Calculations on the band of the O-H stretch of OH bonded to Ru and Si (one mode per cell) at the reacting site after the step O-Ru(C5H5)* + H2O → O-Ru(OH)* + CpH (earlier: RuCp2 binds at O-H and loses Cp as CpH) on (101)-oriented alpha-cristobalite SiO₂ with 4.9 Q3 Si-OH surface sites per nm² (1.6 nm² cell) with GGA-PBEsol (remark: the product may have lower forms) yield a bond length averaged over the stretching bonds of 0.980 angstrom.